{"compound": "Ta2V", "space_group": "P4/mmm", "method": "HSE06 hybrid DFT", "cell volume per atom [Å³/atom]": 16.5}
{"compound": "AlB2-type TaB₂", "system": "selenium dopant on a boron site, 1/16 substitution", "method": "r2SCAN meta-GGA", "lattice constant a [Å]": 3.148, "unit cell dimension c [Å]": 3.434, "average of the 3 shortest interatomic distances from the doping site [Å]": 2.084, "ΔV_atom/V_atom [%]": 7.833}
{"compound": "ZnCaPH (112̄0) surface", "space_group": "R3̄m", "system": "4.0 Å thick", "method": "r2SCAN meta-GGA", "ionisation energy [eV]": 4.56}
{"compound": "ZnCoMn₂ (110) surface", "space_group": "P4mm", "system": "4.0 Å thick", "method": "HISS", "remark": "doubtful: it includes the strain energy of another functional's geometry", "specific surface energy [J m⁻²]": 0.39}
{"compound": "Ag₂BaGeS₄ (001) surface", "space_group": "I222", "system": "8.0 Å thick", "method": "r2SCAN meta-GGA", "E_vac − E_CBM [eV]": 3.32}
{"compound": "YSc2S3", "space_group": "P-3m1", "system": "(11-20) surface, 5.6 Å film", "method": "HSE06 hybrid DFT", "electron work function [eV]": 2.54}
{"compound": "CdPb₂Se₃", "space_group": "P3̄m1", "method": "DFT (PBEsol)", "θD from elastic constants [K]": 192.4}
{"compound": "Fe₂HfB₂", "space_group": "I4/mmm", "system": "neutral boron vacancy, simulation box of 40 atoms", "method": "DFT (PBEsol)", "electronic DOS in a window of about ±0.4 eV centered on the Fermi energy [states/eV per atom]": 0.654, "spin polarization around the Fermi energy [%]": 7.34, "net magnetic moment of the simulation cell (spin only) [μ_B]": 1.092, "largest local magnetic moment (spin contribution) [μ_B]": 1.581}
{"compound": "CuPd₂Ta", "space_group": "P4/mmm", "method": "rMS-RPBEl", "electronic DOS in a window of about ±0.2 eV centered on the Fermi energy [states/eV per atom]": 0.567, "Fermi-surface average of vF [10⁵ m/s]": 4.692}
{"compound": "Pd₂Ti", "space_group": "I4/mmm", "method": "DFT (PBEsol)", "cell volume per atom [Å³/atom]": 14.9}
{"compound": "Mo₅W₇", "space_group": "Cmmm", "system": "neutral tungsten vacancy (site 1 of 3), 24-atom host supercell, Mo-rich regime", "method": "r2SCAN meta-GGA", "formation energy E_f [eV]": 3.68}
{"compound": "Ti₃C₂N (010) surface", "space_group": "Immm", "system": "8.5 Å thick", "method": "SevenNet-0 (machine-learned potential)", "specific surface energy [J m⁻²]": 1.75}
{"compound": "α-UO₃", "space_group": "P3̄m1", "experiment": "a = 3.971, c = 4.168 Å (α)", "method": "DFT (PBEsol)", "lattice constant a [Å]": 3.762, "unit cell dimension c [Å]": 4.116}
{"compound": "SrMnNiAs2", "space_group": "I-4m2", "system": "Co substituting for Mn, 1 in 5", "method": "vdW-DF-C09", "electronic DOS in a window of about ±0.4 eV centered on the Fermi energy [states/eV per atom]": 0.754, "spin polarization around the Fermi energy [%]": 13.16, "net magnetic moment of the simulation cell (spin only) [μ_B]": 12.52, "largest local magnetic moment (spin contribution) [μ_B]": 3.054}
{"compound": "Pt₂VMoSe₈", "space_group": "P2", "system": "free-standing 2D crystal, 1L", "method": "HSE06 hybrid DFT", "remark": "doubtful", "largest local magnetic moment (spin contribution) [μ_B]": 1.755}
{"compound": "Mo5Ir4Ni", "space_group": "P4/mmm", "method": "DFT-LDA", "electronic DOS in a window of about ±0.2 eV centered on the Fermi energy [states/eV per atom]": 0.662}